| Crystal | Space group | Method | Remark | Mixing enthalpy with respect to F222 HfZrSi4 and F222 HfTaSi4 [meV/atom] |
|---|---|---|---|---|
| orthorhombic Hf2ZrTaSi8 (hafnium zirconium tantalum silicide) | C222 | PBEsol | doubtful: it includes the strain energy of another functional's geometry | -3.575 |